solution-phase reaction Cl2 + Si(OH)3(SiH3) → SiCl(OH)3 + SiH3Cl (solvent: water), in pure water, 1 M undissociated molecules, continuum solvation only | DLPNO-CCSD(T)/CBS//B3LYP-D4 plus ωB97M-V/SMD solvation (remark: checked against only a few measurements) | Gibbs energy of reaction at 25 °C: -389.5 kJ/mol
the aqueous reaction CH3C(O)OOH + H16Si10 (SMILES [SiH2]1[SiH]2[SiH2][SiH]3[SiH2][SiH]1[SiH2][SiH]([SiH2]2)[SiH2]3) → CH3COOH + H16OSi10 (SMILES O[SiH]1[SiH]2[SiH2][SiH]3[SiH2][SiH]([SiH2]2)[SiH2][SiH]1[SiH2]3), undissociated molecules at 1 mol/L in pure water, no explicit solvent | PBE0-D3(BJ)/SMD//B3LYP-D4 (remark: checked against only a few measurements) | Gibbs energy of reaction at 25 °C: -396.0 kJ/mol
solution-phase reaction HF + SiH(OH)(GeH3)2 → SiHF(OH)(GeH3) + GeH4 (solvent: water), in pure water, 1 M undissociated molecules, continuum solvation only | LC-ωPBE-D3(BJ)/SMD//B3LYP-D4 (remark: checked against only a few measurements; the continuum hydrates HF too weakly) | Gibbs energy of reaction at 25 °C: -119.5 kJ/mol
solution-phase reaction H2O + SiH3Br → HBr + SiH3(OH) (solvent: water), in pure water, 1 M undissociated molecules, continuum solvation only | PBE0-D3(BJ)/SMD//B3LYP-D4 (remark: checked against only a few measurements) | Gibbs energy of reaction at 25 °C: 12.1 kJ/mol
the aqueous reaction Br2 + In(OH)2(AsH2)(H2O) → AsH2Br + InBr(OH)2(H2O), undissociated molecules at 1 mol/L in pure water, no explicit solvent | PBE0-D3(BJ)/SMD//B3LYP-D4 (remark: checked against only a few measurements) | Gibbs energy of reaction at 25 °C: -201.5 kJ/mol
solution-phase reaction SiHF(SiH3)2 + H2O2 → H2O + SiF(OH)(SiH3)2 (solvent: water), in pure water, 1 M undissociated molecules, continuum solvation only | ωB97M-V/C-PCM//B3LYP-D4 (remark: checked against only a few measurements) | Gibbs energy of reaction at 25 °C: -430.2 kJ/mol
solution-phase reaction H2O2 + GeF3(SiH3) → H2O + GeF3(OSiH3) (solvent: water), in pure water, 1 M undissociated molecules, continuum solvation only | LC-ωPBE-D3(BJ)/SMD//B3LYP-D4 (remark: checked against only a few measurements) | Gibbs energy of reaction at 25 °C: -399.8 kJ/mol
solution-phase reaction H2O2 + SiHF(OH)2 → H2O + SiF(OH)3 (solvent: water), in pure water, 1 M undissociated molecules, continuum solvation only | ωB97M-V/C-PCM//B3LYP-D4 (remark: checked against only a few measurements) | Gibbs energy of reaction at 25 °C: -441.8 kJ/mol
solution-phase reaction HCl + GeCl3(OGeH3) → GeCl4 + GeH3(OH) (solvent: water), in pure water, 1 M undissociated molecules, continuum solvation only | r²SCAN-D4/SMD//B3LYP-D4 (remark: checked against only a few measurements) | Gibbs energy of reaction at 25 °C: -12.8 kJ/mol
HF + SiF3(OS(O)2(OH)) → SiF4 + H2SO4 (in water), in pure water, 1 M undissociated molecules, continuum solvation only | r²SCAN-D4/SMD//B3LYP-D4 (remark: checked against only a few measurements; the continuum hydrates HF too weakly) | Gibbs energy of reaction at 25 °C: -63.9 kJ/mol
solution-phase reaction NH3 + Si(OH)(OSiH3)3 → Si(NH2)(OSiH3)3 + H2O (solvent: water), in pure water, 1 M undissociated molecules, continuum solvation only | LC-ωPBE-D3(BJ)/SMD//B3LYP-D4 (remark: checked against only a few measurements) | Gibbs energy of reaction at 25 °C: 40.6 kJ/mol
H2O + Si(OH)3(OSiF(OH)2) → SiF(OH)3 + Si(OH)4 (in water), in pure water, 1 M undissociated molecules, continuum solvation only | ωB97M-V/SMD//B3LYP-D4 (remark: checked against only a few measurements) | Gibbs energy of reaction at 25 °C: 1.9 kJ/mol | electronic energy of reaction: 19.5 kJ/mol
solution-phase reaction SiH(NH2)3 + H2O → Si(OH)(NH2)3 + H2 (solvent: water), in pure water, 1 M undissociated molecules, continuum solvation only | LC-ωPBE-D3(BJ)/SMD//B3LYP-D4 (remark: checked against only a few measurements) | Gibbs energy of reaction at 25 °C: -85.8 kJ/mol
aqueous-phase reaction of In(OH)2(OIn(OH)2(H2O))(H2O) with NH2OH to give In(OH)2(ONH2)(H2O) and In(OH)3(H2O), in pure water, 1 M undissociated molecules, continuum solvation only | ωB97M-V/C-PCM//B3LYP-D4 (remark: checked against only a few measurements) | Gibbs energy of reaction at 25 °C: 23.8 kJ/mol
solution-phase reaction SiH2F(GeH3) + H2O → SiH2F(OH) + GeH4 (solvent: water), in pure water, 1 M undissociated molecules, continuum solvation only | ωB97M-V/SMD//B3LYP-D4 (remark: checked against only a few measurements) | Gibbs energy of reaction at 25 °C: -104.3 kJ/mol | electronic energy of reaction: -89.4 kJ/mol
solution-phase reaction HF + SiF3(NH2) → SiF4 + NH3 (solvent: water), in pure water, 1 M undissociated molecules, continuum solvation only | LC-ωPBE-D3(BJ)/SMD//B3LYP-D4 (remark: checked against only a few measurements; the continuum hydrates HF too weakly) | Gibbs energy of reaction at 25 °C: -36.7 kJ/mol